{"formula": "an adatom of Bi on free-standing monolayer 1T-PtSe2", "xc": "DFT-HSE06", "remark": "such sites, shapes and spins missed their lab check", "height of the Bi atom above the sheet's outer atomic plane (charge 0) [Å]": 1.40, "Bader charge of the Bi atom (charge 0) [e]": 0.68, "net spin moment (charge -1) [μB]": 0.0, "distance from the Bi atom to its nearest neighbour, Se (charge -1) [Å]": 2.56, "Bader charge of the Bi atom (charge -1) [e]": 0.80}